PBE0-D3(BJ)//ωB97X-D3(BJ) predicts that SbF → Sb + F (gas phase) (remark: not checked against measurements) has a bond dissociation energy (BDE) at 0 K of 4.07 eV.
transition-state theory on HSE06-D3(BJ)//r²SCAN+rVV10 predicts that the reaction C6H5S* + H* → PhSH at a full inhibitor layer of benzenethiol (bound by PhSH + OH* → C6H5S* + H2O; 4.2 per nm²) on a-HfO2 (6.7 OH/nm²) (1.19 nm² cell) (remark: r2SCAN+rVV10 missed its lab check on layers' densities and losses; one patch of a glass that a learned potential made) has a forward Arrhenius activation energy at 250 °C of 0.51 eV, a log10[k₊ (s⁻¹)] for the forward reaction at 250 °C of 8.1, a log10 of the backward rate constant (s⁻¹) at 250 °C of 10.4, an E_a for desorption of the gaseous product (Arrhenius, 250 °C) of 1.25 eV and a log10(k_des/s⁻¹) of the gaseous product at 250 °C of 6.1.
r²SCAN-D4/SMD//B3LYP-D4 predicts that HF attack on a Si(OH)3-NHBH2 cluster representing SiBN with Si–N bond rupture in aqueous medium (3 further explicit waters, etchant at 1 mol/L, associative path) (remark: this method missed its lab check) has a free energy of the pre-reaction complex with respect to the isolated reactants at 25 °C of 11.9 kJ mol⁻¹, a G(TS1) − G(separated reactants) for Si–F bond formation with H transfer at 25 °C of 53.3 kJ mol⁻¹, a G(adduct intermediate) − G(separated reactants) at 25 °C of 29.1 kJ mol⁻¹, a Gibbs energy of the Si–N cleavage/H-transfer transition state TS2 at 25 °C relative to the reactants at infinite separation of 60.4 kJ mol⁻¹ and a free energy of the product complex with respect to the isolated reactants at 25 °C of -49.3 kJ mol⁻¹.
HSE06 on r²SCAN+rVV10 geometries predicts that a free-standing (100) slab of tetragonal (P42/nmc) ZrO2 with 8 cation layers (indexed on a 3.6 × 3.6 × 5.2 Å cell, with 1 × (O added as a peroxide) on each face per 37 Å² cell) (remark: not checked against measurements; it may have no barrier to the lower form; only metastable) has a surface formation energy (mean of both faces, relative to the crystal and free O2 at 0 K) of 1.6 J m-2, an energy with respect to the bulk monoclinic (P21/c) phase and isolated O2 at 0 K of 561.0 meV per cation and an absolute electrostatic potential energy difference between the vacuum regions on either side of the slab of 0.00 eV.
PBEsol (partly with r²SCAN force constants) + T-matrix and Boltzmann transport predicts that B on Ga's site in ZnInGaO4 in R3m (ordered model, charge +2, B relaxed off the site, no free-carrier scattering, 1e20 defects/cm³, averaged over directions) (remark: the same calculation in r2SCAN missed its lab check on dopants that give free carriers; the defect's scattering is probably a little low; the real, disordered material conducts heat much less well) has a κ_ph at room temperature for a 20 nm phonon-boundary scattering length of 4.19 W m⁻¹ K⁻¹, a κ_ph at room temperature for a 100 nm phonon-boundary scattering length of 6.61 W m⁻¹ K⁻¹ and a κ_ph at room temperature for a 1000 nm phonon-boundary scattering length of 10.7 W m⁻¹ K⁻¹.
r²SCAN on r²SCAN+rVV10 geometries gives an O atom (bonded to O and Si of the surface) of adsorbed atomic O on am-SiO2 with a surface concentration of 4.1 Si-CH3 moieties per nm² (coverage 0.69 per nm²) (remark: one small patch, and a learned potential made the glass; at best metastable, as a reacted form is lower; a bond of the surface opens; less sure, as electrons probably drifted into a level that the hole pulls down) a Bader charge on core-ionised O, counting the hole's positive charge of -0.46 e and a screening electrons gained by the adsorbate with the core hole (Bader count, which overstates charge transfer) of 0.63.
optB88-vdW//rev-vdW-DF2 gives the dissociation of adsorbed CH3CH2C(C)O into adsorbed CH3CHC(C)O and H on Mo(321) (remark: the same calculation in rev-vdW-DF2 missed its lab check) a transition-state energy relative to the adsorbed reactant of 0.59 eV.
DFT-PBEsol gives tetragonal ordered PtCd0.5Zn0.5 in P4/mmm (remark: not checked against measurements) an electron-phonon coupling strength λ of 0.136, an electron–phonon transport coupling parameter λ_tr for current along a of 0.141, a λ_tr along the c axis of 0.141 and a logarithmic average phonon frequency ω_log of 11.4 meV.
HSE06-D3(BJ) on r²SCAN+rVV10 geometries gives one Ar atom on free-standing monolayer h-BN with a four-atom hole (one N and its three neighbours) whose 6 rim atoms are replaced by O (in its physisorption well) a calculated zone-center energy gap in a periodic sheet of 68 atoms of 5.84 eV.
ωB97M-V/SMD//B3LYP-D4 predicts that aqueous-phase H3O⁺-mediated hydrolysis of the P–O linkage in phosphosilicate glass modeled as the PO(OH)2-OPO(OH)2 cluster (3 further explicit waters, etchant at 1 mol/L, associative path) (remark: this method missed its lab check; the change with temperature is unreliable; probably too high, as the hydronium must stay beside the bond) has a ΔG‡ at 80 °C (maximum rise in G from the reactants or any prior minimum) of 87.1 kJ mol⁻¹, a log10 of the pseudo-first-order Eyring rate constant per bond in s⁻¹ at 80 °C and 1 mol/L etchant of 0.0, a ΔG‡ at 160 °C (maximum rise in G from the reactants or any prior minimum) of 103.6 kJ mol⁻¹ and a log10 of the pseudo-first-order Eyring rate constant per bond in s⁻¹ at 160 °C and 1 mol/L etchant of 0.5.
transition-state theory on PBEsol predicts that a Cu monomer at a close-packed step on Ta(110) (remark: the same calculation in r2SCAN+rVV10 missed its lab check on barriers) has a Γ_hop per path for step descent at 25 °C of 23 s⁻¹, a Γ_hop per path for step descent at 100 °C of 3500 s⁻¹, a Γ_hop per path for step descent at 250 °C of 1.1e+06 s⁻¹ and a Γ_hop per path for step descent at 400 °C of 2.6e+07 s⁻¹.
r²SCAN ΔSCF gives the metal atom (of those within 4 Å) whose 1s level changes most at an O vacancy (charge +2) in amorphous phase of In-Ga-Zn-O with 4:2:3 cation stoichiometry (remark: not checked against measurements; a learned potential made the glass; some sites include a lasting rearrangement of the glass) an In 3d binding energy shift scatter (1σ, 8 sites where the selected atom is In) of 0.12 eV.